DFT results

An O atom (bonded to 2 In, 1 Ga and 1 Zn; 3.18 Å from the defect) at an O vacancy (charge 0; the missing O was bonded to 2 In and 2 Zn; nearest metals In at 1.7 Å, Zn at 1.9 Å, In at 2.1 Å, Zn at 2.1 Å and Ga at 3.4 Å) in InGaZnO<sub>4</sub> (amorphous, low density, 5.24 g/cm³) was studied in HSE06 on r2SCAN geometries (remark: such values missed their lab check; a learned potential made the glass), where its C_Q (e²qQ/h) of ¹⁷O equals -2.94 MHz.